Crystal; System; Functional; Remark; Highest occupied level of the slab relative to the vacuum level before the reaction [eV]; Position of the initial slab's lowest empty electronic state relative to E_vac [eV]; Surface-normal dipole of the simulation cell at the TS minus that of the surface before reaction (positive outwards) [e Å]
α-cristobalite SiO2(101) with 4.9 single silanols per nm²; "reaction La-O-H* + LaCp3 → La-O-La(C5H5)2* + CpH (next cycle's ligand exchange; following O-H* + LaCp3 → O-La(C5H5)2* + CpH and then O-La(C5H5)2* + H2O → O-La(C5H5)(OH)* + CpH and then O-La(C5H5)(OH)* + H2O → O-La(OH)2* + CpH; the grafted La is bonded to two O and two OH of the surface), 1.63 nm² cell"; r2SCAN+rVV10; "the reference surface relaxed to a lower form; the starting fragment isn't quite the equation's"; -6.90; -1.28; -0.34